Calculated properties

crystal  symmetry  case  functional  result
tetragonal EuAuAl₆  No. 123  151Eu Mössbauer effect  r2SCAN meta-GGA  Eu isomer shift δ (vs. EuF₃) -9.9 mm/s; Eu Mössbauer quadrupole coupling constant e²qQ 8.86 mm/s; zz component of the Eu electric-field-gradient tensor in its principal axis system 7.05 ×10²¹ V/m²; Eu quadrupolar asymmetry parameter ηQ 0.00
monoclinic Eu₂Pd₂In  No. 15  151Eu Mössbauer effect  r2SCAN meta-GGA  Eu isomer shift δ (vs. EuF₃) -6.5 mm/s; Eu Mössbauer quadrupole coupling constant e²qQ 11.08 mm/s; zz component of the Eu electric-field-gradient tensor in its principal axis system 8.82 ×10²¹ V/m²; Eu quadrupolar asymmetry parameter ηQ 0.94
monoclinic EuGa₂O(BO₃)₂  No. 5  151Eu Mössbauer effect  r2SCAN meta-GGA  Eu isomer shift δ (vs. EuF₃) -13.8 mm/s; Eu Mössbauer quadrupole coupling constant e²qQ -19.53 mm/s; zz component of the Eu electric-field-gradient tensor in its principal axis system -15.5 ×10²¹ V/m²; Eu quadrupolar asymmetry parameter ηQ 0.13
hexagonal EuYbSn  No. 194  151Eu Mössbauer effect  r2SCAN meta-GGA  Eu isomer shift δ (vs. EuF₃) -7.9 mm/s; Eu Mössbauer quadrupole coupling constant e²qQ 0.59 mm/s; zz component of the Eu electric-field-gradient tensor in its principal axis system 0.47 ×10²¹ V/m²; Eu quadrupolar asymmetry parameter ηQ 0.00
monoclinic LiEuLuSe₃  No. 12  151Eu Mössbauer effect  r2SCAN meta-GGA  Eu isomer shift δ (vs. EuF₃) -12.3 mm/s; Eu Mössbauer quadrupole coupling constant e²qQ 7.37 mm/s; zz component of the Eu electric-field-gradient tensor in its principal axis system 5.86 ×10²¹ V/m²; Eu quadrupolar asymmetry parameter ηQ 0.11
tetragonal Na₂CaEuF₈  No. 119  151Eu Mössbauer effect  r2SCAN meta-GGA  Eu isomer shift δ (vs. EuF₃) 8.7 mm/s
trigonal EuIr₂P₂  No. 154  151Eu Mössbauer effect  r2SCAN meta-GGA  Eu isomer shift δ (vs. EuF₃) -10.3 mm/s; Eu Mössbauer quadrupole coupling constant e²qQ -8.51 mm/s; zz component of the Eu electric-field-gradient tensor in its principal axis system -6.77 ×10²¹ V/m²; Eu quadrupolar asymmetry parameter ηQ 0.79
rhombohedral EuPtH₆  No. 166  151Eu Mössbauer effect  r2SCAN meta-GGA  Eu isomer shift δ (vs. EuF₃) -13.6 mm/s; Eu Mössbauer quadrupole coupling constant e²qQ 5.17 mm/s; zz component of the Eu electric-field-gradient tensor in its principal axis system 4.11 ×10²¹ V/m²; Eu quadrupolar asymmetry parameter ηQ 0.00
EuZn2Si2O7  Cmcm  151Eu Mössbauer spectrum  r2SCAN meta-GGA  Eu isomer shift δ (vs. EuF₃) -13.8 mm/s; Eu Mössbauer quadrupole coupling constant e²qQ 23.20 mm/s; zz component of the Eu electric-field-gradient tensor in its principal axis system 18.5 ×10²¹ V/m²; Eu quadrupolar asymmetry parameter ηQ 0.31
BaEuZnTe3  Cmcm  151Eu Mössbauer spectrum  r2SCAN+rVV10  Eu isomer shift δ (vs. EuF₃) -11.8 mm/s; Eu Mössbauer quadrupole coupling constant e²qQ -1.19 mm/s; zz component of the Eu electric-field-gradient tensor in its principal axis system -0.94 ×10²¹ V/m²; Eu quadrupolar asymmetry parameter ηQ 0.89